Computed values

PbSi₅Ge₆ (P3m1) (at 1 GPa) was studied in HSE06, where its density of states within about 0.4 eV of the Fermi energy equals 0.112 states/eV per atom.
nickel disilicide (NiSi₂) (Pnnm) was studied in N12, where its density of states within about 0.4 eV of the Fermi energy equals 0.294 states/eV per atom.
Within BEEF-vdW, Co₄La₂SiGeN₂ (Amm2) (spins ferromagnetic) is found to have a density of states within about 0.4 eV of the Fermi energy of 0.776 states/eV per atom, a degree of spin polarisation around EF of 7.82 % and a largest local magnetic moment (spin contribution) of 0.434 μB.
SnSc₃O₂ (P6₃/mmc) (on the lattice of Sc3SnN2) was studied in HSE06, where its density of states within about 0.4 eV of the Fermi energy equals 0.374 states/eV per atom.
Within r²SCAN, Zr3TiSb4 (P-6m2) (P-6m2 order with 0% unlike pairs) is found to have a density of states within about 0.4 eV of the Fermi energy of 0.557 states/eV per atom and an energy relative to the P3m1 ordering of 0.804 meV/atom.
VBaO₂H (P4/mmm) was studied in GAM, where its density of states within about 0.4 eV of the Fermi energy equals 0.512 states/eV per atom and its largest local magnetic moment (spin contribution) equals 1.717 μB.
Within rMGGAC, Sn3Sb2Se6 (P-31m) (remark: doubtful: the run may have ended in a false, metastable or unconverged electronic or spin state) is found to have a density of states within about 0.4 eV of the Fermi energy of 0.128 states/eV per atom.
Within rev-vdW-DF2, VZr₂HfTe₈ (C2/m) is found to have a density of states within about 0.4 eV of the Fermi energy of 0.474 states/eV per atom, a degree of spin polarisation around EF of 38.94 % and a largest local magnetic moment (spin contribution) of 1.518 μB.
ZnRu₃Ta₈ (P4/mmm) (at 12 GPa) was studied in PBEsol, where its density of states within about 0.4 eV of the Fermi energy equals 0.694 states/eV per atom.
Within r²SCAN+rVV10, SnSi₇C₃Ge₅ (R3m) is found to have a density of states within about 0.4 eV of the Fermi energy of 0.093 states/eV per atom.
Co₂Pt₅SiGe₃ (P3m1) was studied in r²SCAN, where its density of states within about 0.4 eV of the Fermi energy equals 0.508 states/eV per atom.
CGe14Si (P3m1) was studied in r²SCAN, where its density of states within about 0.4 eV of the Fermi energy equals 0.061 states/eV per atom.
Within optB88-vdW, Zr₃PtSe₆Te₂ (P3m1) (at 4.5 GPa) is found to have a density of states within about 0.4 eV of the Fermi energy of 0.275 states/eV per atom.
Within HSE06, Nb₁₁Ti (Cmmm) (-2% uniaxial strain along [100]) is found to have a density of states within about 0.4 eV of the Fermi energy of 1.163 states/eV per atom.
Within LDA, Zn₁₁Ca₂Ba (Immm) is found to have a density of states within about 0.4 eV of the Fermi energy of 0.359 states/eV per atom.
Within r²SCAN, TaNbN2 (P-3m1) is found to have a density of states within about 0.4 eV of the Fermi energy of 0.260 states/eV per atom.
Cu₂Ni₃Ag (P3̄m1) (on the lattice of CoNi3Cu2) was studied in HSEsol, where its density of states within about 0.4 eV of the Fermi energy equals 0.233 states/eV per atom, its degree of spin polarisation around EF equals 2.05 % and its largest local magnetic moment (spin contribution) equals 0.859 μB.
Zr4HfAlN6 (C2/m) (+1% biaxial strain in the (001) plane, other dimensions held) was studied in r²SCAN+SOC, where its density of states within about 0.4 eV of the Fermi energy equals 0.256 states/eV per atom.
Ni3Se4 (Fd-3m) (+1.5% biaxial strain in the (001) plane) was studied in HSE06, where its density of states within about 0.4 eV of the Fermi energy equals 0.431 states/eV per atom, its E_strained − E_unstrained equals 3.536 meV/atom and its mean biaxial stress (tension positive) equals 2.230 GPa.
Within HSE06, BiLa₄Mg₄As₃O₂ (Amm2) is found to have a density of states within about 0.4 eV of the Fermi energy of 0.367 states/eV per atom.
Within r²SCAN-L, Al₁₃P₂ (R3̄m) is found to have a density of states within about 0.4 eV of the Fermi energy of 0.358 states/eV per atom.
C16 CuAl₂ was studied in HSE06, where its density of states within about 0.4 eV of the Fermi energy equals 0.275 states/eV per atom.
Within AM05, BiIn₃Au₂Pd₁₀ (Pmmm) is found to have a density of states within about 0.4 eV of the Fermi energy of 0.338 states/eV per atom.
PdTiGe (Pnma) (at 5 GPa) was studied in OFR2, where its density of states within about 0.4 eV of the Fermi energy equals 0.417 states/eV per atom.